Task: estimate the HSE result for Cr on Pb's site in rock-salt PbSe [Fm-3m] (remark: this charge state isn't settled).
Answer: shortest Cr–Se bond length, q = +1 2.60 Å, distance of the Cr atom from the lattice site, charge +1 0.01 Å, shortest Cr–Se bond length, q = 0 2.69 Å and distance of the Cr atom from the lattice site, charge 0 0.03 Å